{"formula": "O9Ta3Y", "sg": "P21/m", "case": "start: r²SCAN, carriers: holes", "xc": "G0W0@r2SCAN, with spin-orbit coupling where it matters, at 300 K", "hole DOS effective mass (G0W0) [m₀]": 2.50}
{"formula": "AlLa3O6", "sg": "R-3", "xc": "G0W0@r2SCAN, with spin-orbit coupling where it matters, at 300 K", "hole DOS effective mass (G0W0) [m₀]": 14.75}
{"formula": "O3SnZr", "sg": "R-3", "case": "start: r²SCAN, carriers: holes", "xc": "G0W0@r2SCAN, with spin-orbit coupling where it matters, at 300 K", "hole DOS effective mass (G0W0) [m₀]": 0.55}
{"formula": "O8SnZr3", "sg": "P2", "case": "start: r²SCAN, carriers: holes", "xc": "G0W0@r2SCAN, with spin-orbit coupling where it matters, at 300 K", "hole DOS effective mass (G0W0) [m₀]": 6.25}
{"formula": "MgGa2SnAs4", "sg": "I-42m", "xc": "G0W0@r2SCAN, with spin-orbit coupling where it matters, at 300 K", "hole DOS effective mass (G0W0) [m₀]": 0.50}
{"formula": "o-hafnium(IV) oxide", "sg": "Pca21", "xc": "G0W0@r2SCAN, with spin-orbit coupling where it matters, at 300 K", "hole DOS effective mass (G0W0) [m₀]": 2.66}
{"formula": "tetragonal silver indium disulfide", "xc": "G0W0@r2SCAN, with spin-orbit coupling where it matters, at 300 K", "hole DOS effective mass (G0W0) [m₀]": 0.72}
{"formula": "BiSbSe3", "sg": "Pnma", "case": "start: r²SCAN, carriers: holes", "xc": "G0W0@r2SCAN, with spin-orbit coupling where it matters, at 300 K", "hole DOS effective mass (G0W0) [m₀]": 2.82}
{"formula": "zincblende magnesium telluride", "xc": "G0W0@r2SCAN, with spin-orbit coupling where it matters, at 300 K", "hole DOS effective mass (G0W0) [m₀]": 1.61}
{"formula": "SrCaSn", "sg": "Pnma", "xc": "G0W0@r2SCAN, with spin-orbit coupling where it matters, at 300 K", "hole DOS effective mass (G0W0) [m₀]": 0.79}
{"formula": "AuO6Sr2Ta", "sg": "P21/m", "case": "start: r²SCAN, carriers: holes", "xc": "G0W0@r2SCAN, with spin-orbit coupling where it matters, at 300 K", "hole DOS effective mass (G0W0) [m₀]": 7.60}
{"formula": "calcium bismuth tantalate", "sg": "I4/mmm", "case": "start: r²SCAN, carriers: holes", "xc": "G0W0@r2SCAN, with spin-orbit coupling where it matters, at 300 K", "hole DOS effective mass (G0W0) [m₀]": 9.38}
{"formula": "In2GeS", "sg": "I-42d", "xc": "G0W0@r2SCAN, with spin-orbit coupling where it matters, at 300 K", "hole DOS effective mass (G0W0) [m₀]": 1.72}
{"formula": "In2P2Sr", "sg": "P63/mmc", "xc": "G0W0@r2SCAN, with spin-orbit coupling where it matters, at 300 K", "hole DOS effective mass (G0W0) [m₀]": 0.31}
{"formula": "AcGaO3", "sg": "Pm-3m", "xc": "G0W0@r2SCAN, with spin-orbit coupling where it matters, at 300 K", "hole DOS effective mass (G0W0) [m₀]": 5.78}
{"formula": "Al5As3S3", "sg": "Cm", "case": "start: r²SCAN, carriers: holes", "xc": "G0W0@r2SCAN, with spin-orbit coupling where it matters, at 300 K", "hole DOS effective mass (G0W0) [m₀]": 0.70}